vdW-DF3-opt1 gives InGeI3 (110) [Cmcm] (12.4 Å thick) (remark: doubtful: the cells may differ in a second way, such as a distortion that only some of them made, so their differences needn't come from the stated change) an electron affinity of 4.0 eV.

HLE16 gives a sheet of ZrSeHI [R3m] (2 layers) (remark: doubtful) an electron affinity of 4.2 eV.

r2SCAN meta-GGA predicts that CaHfO3 (11-20) [R-3] (5.5 Å thick) has an electron affinity of 1.9 eV.

HSE12+SOC gives Ag3AuS2 (010) [Ibam] (6.3 Å thick) an electron affinity of 2.7 eV.